Computed values

crystal & space group & functional & E$_f$ [eV per atom] & measured \\
\hline
Na$_2$NiCoO$_4$ & P2/m & r2SCAN & -1.49 & - \\
CsI & Fm-3m & r²SCAN+rVV10 & -1.76 & CsI (Pm-3m): formation enthalpy = -348 kJ/mol (298 K) \\
La$_3$MoAs$_5$ & P6$_3$/m & r²SCAN+rVV10 & -1.24 & - \\
Y$_3$B$_2$ & Cmmm & r2SCAN & -0.30 & - \\
CaGe$_2$Br$_6$ & P$\bar{3}$1m & r2SCAN & -1.11 & - \\
PaAs & Fm$\bar{3}$m & r²SCAN+rVV10 & -1.19 & - \\
Zn$_5$FeScO$_8$ & R3m & r²SCAN+U & -2.07 & - \\
YNiCoO$_4$ & Pmmn & r²SCAN+U & -2.14 & - \\